the aqueous [Co(H3SiO4)2(H2O)4] complex (octahedral, quartet, ligand bound by 2 O, protonated at O ×6; ligand, in any protonation state: silicate) was studied in ωB97M-V/SMD//B3LYP-D4 with no outer waters, where its lowest Wiberg bond order from Co to the ligand's O equals 0.20, its highest Wiberg bond order from Co to the ligand's O equals 0.23, its lowest Wiberg bond order from Co to water equals 0.13 and its highest Wiberg bond order from Co to water equals 0.15.
A Zn atom (bonded to 5 O; to 4 O without the defect; 3.72 Å from the defect) at an O vacancy holding one H (charge -1; as H on metal; the missing O was bonded to 4 In; nearest metals In at 1.7 Å, In at 2.2 Å, In at 2.3 Å, In at 2.6 Å and In at 3.7 Å) in amorphous phase of In-Ga-Zn-O with 5:1:6 cation stoichiometry was studied in LAK on r2SCAN geometries (remark: such values missed their lab check; a learned potential made the glass; it may ionize in a larger cell; metals trap two of the electrons, and in HSE06 such forms are almost never as stable as charge +1), where its quadrupole coupling C_Q of ⁶⁷Zn equals -26.6 MHz.
Within rev-vdW-DF2, SiI2 adsorbed on Si-terminated MnP-type RhSi(011) (axes b < a < c) (remark: some starts fell apart, so it may be short-lived) is found to have a zero-point energy change on adsorption of 0.03 eV, a net Bader charge on the adsorbate of 0.22 e, a work function change on adsorption (one adsorbate per 1.58 nm²) of -0.09 eV and a highest harmonic wavenumber of the adsorbate of 359 cm-1.
Within r2SCAN+rVV10, the etch step CHF3(g) → CHF2 (on 1 Hf and 1 O) + F (on 2 Hf) (CHF3 breaking its C-F bond) on clean m-HfO2(001) (1.06 nm² cell) (remark: not checked against measurements; the surface is metastable, as it has a lower form) is found to have an activation barrier (from the adsorbed state) of 0.69 eV, a transition-state energy (relative to the separated reactants) of 0.00 eV, a reverse barrier of 3.31 eV and an overall barrier (largest rise from any state to a later one) of 0.69 eV.
Within ωB97M-V with measured sublimation enthalpies and rev-vdW-DF2's formation energy of the solid, the reaction NiCp(NO)(g) + SiH2Cl2(g) → NiSi(s) + 2/3 CpH(g) + 1/3 C2H2(g) + CO(g) + 1/6 H2(g) + 1/2 N2(g) + 2 HCl(g) (remark: this method missed its lab check) is found to have a reaction enthalpy at 298 K of -1.81 eV.
Within LC-ωPBE-D3(BJ)/SMD//B3LYP-D4, the aqueous oxidation of the Si-H bond of Si(GeH3)F2-H (a cluster model of SiGe) by peracetic acid (3 further explicit waters, etchant at 1 mol/L, multistep oxidation) (remark: this method missed its lab check) is found to have a Gibbs energy barrier at 25 °C (largest rise from the reactants or any minimum reached first) of 89.5 kJ/mol and a log10 of the Eyring rate per bond in s⁻¹ (25 °C, 1 mol/L of etchant) of -2.9.
Within transition-state theory on r2SCAN+rVV10, HfCl4 adsorbed on a full inhibitor layer of trimethoxy(propyl)silane (bound by Si(nPr)(OMe)3 + H* → SiC5H13O2* + CH4O; 2.3 per nm²) on hydroxylated m-ZrO2(-111) surface (4.5 bridging OH/nm²) (1.33 nm² cell) (remark: not checked against measurements; with estimated vibrations) is found to have a log10 of the rate constant of molecular desorption in s⁻¹ (150 °C) of 12.8.
Within r2SCAN on r2SCAN+rVV10 geometries, the reaction Si-O + H2O → Si-OH + H-O of one molecule with one Si-O bond in Y2Si2O7 (amorphous) (lowest found in a search over such bonds) (remark: barely checked against measurements; a learned potential made the glass; probably about 0.2 eV too low, to judge by coupled cluster on molecules; the search is unsure in glasses with a metal; the molecule may have easier ways to react; the attacked bond doesn't fully break; includes a lasting rearrangement of the glass; a higher saddle may lie on the way) is found to have a transition-state energy (relative to the free gas and the empty glass) of 0.17 eV.